Simulation summary

orthorhombic Ca₂MoCu [No. 63]; r2SCAN (remark: the magnetic order is undecided); largest atomic moment: 0.02 μB; magnetisation: 0.00 T; size of the spin polarisation at Fermi level: 2 %
orthorhombic TiV₃N₄ [No. 65]; r2SCAN; formation energy: -1.43 eV per atom
rhombohedral Cu₂FeSc₃O₇ [No. 160]; r²SCAN+U; bulk modulus: 165 GPa
trigonal GeIr₂O₆ [No. 162]; r2SCAN; volume: 12.1 Å³ per atom